Simulation summary

formula  space group  case  theory  remark  result  expt.
tetragonal MgYSn₂  I4/mmm, no. 139  (100) facet, slab thickness = 9.0 Å  DFT (PBEsol)  -  surface energy 0.81 J m⁻²  -
tetragonal FeCo₈  I4/mmm, no. 139  (100) facet, slab thickness = 7.4 Å  PET-OMat-S (machine-learned potential)  -  surface energy 2.55 J m⁻²  -
monoclinic PtInF₆  C2/m, no. 12  Zn incorporated on the In sublattice (ZnIn), 1 out of 4  vdW-DF  -  electronic density of states near the Fermi level (within about 0.4 eV) 0.397 states/eV per atom  -
trigonal FeCo₃Pd₂  P3m1, no. 156  (112̄0) facet, slab thickness = 3.9 Å  r2SCAN meta-GGA  -  magnetization M 1.66 μB per atom  -
hexagonal Sr₅Ga₅Bi  P6̄m2, no. 187  neutral Bi antisite on the Ga site (BiGa) (12-fold site), 33-atom supercell, elemental reference states  DFT (PBEsol)  -  formation enthalpy 0.74 eV  -
monoclinic Ag₁₀In₃SnSb₂  Pm, no. 6  neutral Ag vacancy (VAg) (site 1 of 10), 32-atom supercell, elemental reference states  r2SCAN meta-GGA  -  formation enthalpy 0.47 eV  -
monoclinic Ca₄Bi₆O₁₃  Pm, no. 6  Na incorporated on the Ca sublattice (NaCa), 1 out of 8  r2SCAN meta-GGA  -  energy of substitution 4.50 eV  -
rhombohedral Mg₂Ta₂Ir₃  R3̄m, no. 166  Ag incorporated on the Ir sublattice (AgIr) (11-fold site), 1 out of 12  PET-MAD-S 1.6 (machine-learned potential)  -  energy of substitution 2.60 eV  -
tetragonal Hf₅Te₄  I4/m, no. 87  (101) facet, slab thickness = 14.1 Å  r2SCAN meta-GGA  -  surface energy 1.18 J m⁻²  -
Ba3Sr3Sn2O2  R-3m  -  OFR2  -  formation enthalpy -1.56 eV/atom  -
Ru2CoNiAl4  P4/mmm  neutral Ru vacancy (site 2 of 2), 32-atom cell, from the pure elements  DFT-LDA  doubtful: it includes the strain energy of another functional's geometry  formation enthalpy 1.54 eV  -
monoclinic In₃GaSe₃S  Cm, no. 8  -  rev-vdW-DF2  -  cell parameter a 6.836 Å; lattice parameter b 3.950 Å; lattice parameter c 16.62 Å; crystallographic density Dx 5.103 g cm⁻³; average nearest-neighbor distance 2.596 Å; average distance d_avg from Se to the 3 nearest atoms 2.610 Å  -
monoclinic FeCo₄Ni₈  C2/m, no. 12  -  EAM (force field)  -  shear modulus (VRH average) 73.27 GPa; Young's modulus E in the Hill approximation 192.7 GPa; Poisson's ratio (Voigt–Reuss–Hill average) 0.315; longitudinal acoustic velocity (polycrystalline average) 5.548 km s⁻¹; speed of sound (shear waves, polycrystal) 2.883 km s⁻¹; θD from the mean sound velocity 431.5 K  -
orthorhombic Ag₃AsS₄  Pmn2₁, no. 31  -  DFT (PBEsol)  doubtful: the gap is so narrow that the bands may be inverted  orientationally averaged effective hole mass (harmonic average) 0.196 mₑ  -
CoPd  P-3m1  (10-10) surface, 6.8 Å film  r2SCAN meta-GGA  -  calculated energy band gap 0.00 eV  bulk Pd0.5Co0.5 (alloy): band gap 0 eV (metallic, no gap)
Zr2PtGa2  P4/mbm  -  HISS  -  calculated energy band gap 0.00 eV  -